Computed values

m-HfO₂, Ti–Li complex (Ti_Hf–Liᵢ), net spin moment: 0 μB for charge +1, 1 μB for charge 0 by DFT-HSE06 (remark: such values missed their lab check) -> emission width at 0 K (electron capture at charge +1) 0.56 eV
β-Si3N4 (P63/m), C on Si's site next to a vacancy of N, on the N site with 3 Si neighbours at a mean 1.74 Å, net spin 0 μB at charge -1 and 1 μB at charge -2, in a metastable form at charge -1 by HISS (remark: such values missed their lab check) -> emission width at 0 K (electron capture at charge -1) 0.68 eV, emission width at 0 K (hole capture at charge -2) 0.68 eV
hexagonal La₂O₃, Ti replacing La (Ti_La), net spin moment: 1 μB for charge +2, 0 μB for charge +1 by HISS (remark: such values missed their lab check) -> emission width at 0 K (electron capture at charge +2) 0.48 eV
low quartz (SiO₂), P–O complex (P_Si–Oᵢ), M_tot = 1 μ_B at q = 0, M_tot = 0 μ_B at q = -1, metastable state at q = -1 by DFT-HSE06 (remark: such values missed their lab check) -> emission width at 0 K (electron capture at charge 0) 0.69 eV, emission width at 0 K (hole capture at charge -1) 0.66 eV
β-Ga₂O₃, Na replacing Ga (Na_Ga), Ga site with 6 O ligands, mean bond length 2.00 Å, net spin moment 1 μB when the charge is +1 and 0 μB when it is 0 by DFT-HSE06 (remark: such values missed their lab check) -> emission width at 0 K (electron capture at charge +1) 0.56 eV
corundum (Al₂O₃), Re replacing Al (Re_Al), net spin moment: 3 μB for charge +1, 2 μB for charge 0 by HISS (remark: such values missed their lab check) -> emission width at 0 K (electron capture at charge +1) 0.74 eV, emission width at 0 K (hole capture at charge 0) 0.75 eV
rutile SnO₂, Pd replacing Sn (Pd_Sn), net spin moment: 0 μB for charge 0, 1 μB for charge -1 by HISS (remark: such values missed their lab check) -> emission width at 0 K (hole capture at charge -1) 0.60 eV
ordered Hf₀.₅Zr₀.₅O₂ (#7), Rh replacing Hf (Rh_Hf), M_tot = 1 μ_B at q = -2, M_tot = 0 μ_B at q = -3, metastable state at q = -3 by HISS (remark: a lower electronic state was found; one vibration describes it poorly; the host also self-traps holes; such values missed their lab check) -> emission width at 0 K (hole capture at charge -3) 0.50 eV
diamond cubic Si (Fd-3m), N on Si's site next to interstitial Ni, net spin 1 μB at charge 0 and 0 μB at charge -1 by DFT-HSE06 (remark: such values missed their lab check) -> emission width at 0 K (electron capture at charge 0) 0.12 eV, emission width at 0 K (hole capture at charge -1) 0.11 eV
beta-SiC, O replacing C (O_C), net spin moment: 0 μB for charge +2, 1 μB for charge +1 by HISS (remark: such values missed their lab check) -> emission width at 0 K (hole capture at charge +1) 0.27 eV
wurtzite GaN (#186), O–vacancy complex (O_N–V_Ga), net spin moment: 1 μB for charge -1, 0 μB for charge -2 by DD-r2SCAN (remark: such values missed their lab check) -> emission width at 0 K (electron capture at charge -1) 0.44 eV, emission width at 0 K (hole capture at charge -2) 0.38 eV
C (#227), substitutional Rh atom (Rh_C), net spin moment: 1 μB for charge 0, 0 μB for charge -1 by DFT-HSE06 (remark: the spin is unsure; such values missed their lab check) -> emission width at 0 K (hole capture at charge -1) 0.24 eV
w-AlN, Mo replacing Al (Mo_Al), net spin moment: 2 μB for charge +1, 1 μB for charge 0 by DD-r2SCAN (remark: the spin is unsure; a lower electronic state was found; such values missed their lab check) -> emission width at 0 K (electron capture at charge +1) 0.50 eV, emission width at 0 K (hole capture at charge 0) 0.50 eV